Computed values

compound  space group  system  functional  result
Hf4MnRh3  P4/mmm  (110) surface, 4.5 Å film  DFT-PBEsol  magnetic moment 0.24 μB per atom
Hf3TiIn intermetallic  Cmcm  point defect Ta_Hf (site 2 of 3), x_Ta = 8.33%  HSEsol  density of states within about 0.4 eV of the Fermi level 0.642 states/eV per atom